| compound | symmetry | system | method | result |
|---|---|---|---|---|
| ZrSnS₄ | P3m1, trigonal | +4.5% shear strain between [1-100] and [0001] | PBE+D3(BJ) | ⟨dNN⟩ 2.563 angstrom; smallest first-neighbour distance of tin 2.570 angstrom; first-shell Sn bond distance (max.) 2.581 angstrom |
| ZrTiGe₂Si₂ | F222, orthorhombic | +1.5% biaxial strain in the (001) plane, other dimensions held | DFT (PBE) | ⟨dNN⟩ 2.671 angstrom; smallest first-neighbour distance of silicon 2.660 angstrom; first-shell Si bond distance (max.) 2.990 angstrom |
| Ba₂TiSnO₆ | P4/mmm, tetragonal | -3% biaxial strain in the (110) plane, other dimensions held | DFT (PBE) | ⟨dNN⟩ 2.150 angstrom; smallest first-neighbour distance of titanium 1.916 angstrom; first-shell Ti bond distance (max.) 2.029 angstrom |
| InAlO₃ | Pm3̄m, cubic | on the lattice of YAlO3 | DFT (PBEsol) | ⟨dNN⟩ 1.991 angstrom; In-site bond length averaged over the 12 nearest neighbours 2.600 angstrom |